DFT results

Task: estimate the Hartree-Fock result for LaGaTeSe in #6 (2/2 SL).
Answer: onset energy of strong light absorption (abs. coeff. 10/μm) 6.806 eV, reflectance at 589 nm 18.14 %, real part of the complex refractive index at 589 nm 2.483, extinction coefficient at 589 nm 0.000, real part of the complex refractive index at 193 nm 3.502 and extinction coefficient at 193 nm 0.000